First-principles data

Within rev-vdW-DF2, C2H4FNS in P-1 (pressurized to 1 GPa) is found to have a mean atomic volume of 10 Å3/atom.
Within HSE12, SrPdPb3 in I4mm (remark: without LO-TO splitting) is found to have a highest optical phonon frequency at Γ of 156 cm^-1.
RbCo2Se2 in I4/mmm was studied in PBEsol, where its magnetization M equals 0.4 Bohr magnetons per atom.
Within HSE06, BaNaNiF6 in C2 (keeping the BaCuNiF6 lattice) is found to have a maximum atom-resolved spin moment of 0.862 μ_B.
NbRhCoCu in F-43m was studied in PBEsol (remark: without LO-TO splitting), where its highest optical phonon frequency at Γ equals 229 cm^-1.
C26H18N4Ni in Cmc21 was studied in rVV10 (remark: doubtful), where its harmonic mean of the directional hole effective masses equals 5.481 mₑ.
Within r2SCAN, CdHg3ZnTe5 in R3m is found to have a unit cell dimension a of 4.583 Å, a cell length c of 56.22 Å, a calculated density of 6.907 g/cm^3 and an average nearest-neighbor distance of 2.784 Å.
Ti2MnNi2CoAl2 in P-4m2 was studied in HSE06, where its calculated band gap equals 0.0 eV.
Within MACE-MPA-0+D3(BJ) (machine-learned potential), C18H10Cl2O2Te2 in P-1 is found to have a mean atomic volume of 13 Å3/atom.
Cd3MnS3Se in Amm2 was studied in r2SCAN, where its mean atomic volume equals 25 Å3/atom.
Ti6C in P-31m was studied in HSE12s, where its mean atomic volume equals 16 Å3/atom.
Within HISS+SOC, Sc4NiPd2Zn in R-3m is found to have an electronic DOS in a window of about ±0.2 eV centered on the Fermi energy of 0.493 states/eV per atom.